First-principles data

Within r2SCAN, tetragonal MnLiSb (space group #93) is found to have a maximum altermagnetic spin splitting of 0.24 eV, an avg. altermagnetic splitting ΔE_avg of 0.031 eV and an E(lowest non-altermagnetic order) − E(lowest altermagnetic order) of 11.6 meV per magnetic atom.